Computed values

Li3ZnScS4 in Pm
functional: GGA-PBEsol
calculated density: 2.70 g/cm³

EuNi2Pt3H3 in P6mm
functional: r²SCAN
maximum local magnetic moment: 6.69 Bohr magnetons
saturation magnetic polarisation J_s: 0.67 T
Fermi-level spin polarization magnitude: 40 %
energy change from FM to the most stable non-FM ordering: 6 meV per magnetic atom

SrBe(CN2)2 in Pbcn
functional: r²SCAN
heat of formation: -0.8 eV/atom

Hf3Te2S4 in P-3m1
functional: rev-vdW-DF2
volume: 24 Å3/atom